| compound | space group | functional | formation energy [eV/atom] |
|---|---|---|---|
| BeSiSb2 | P-4m2 | r2SCAN | 0.04 |
| LaOs2B2 | Fddd | r2SCAN+rVV10 | -0.49 |
| Na3Cu3As2 | R-3m | r2SCAN | -0.38 |
| Na5Mg7Ag2Sb7 | Pm | r2SCAN | -0.52 |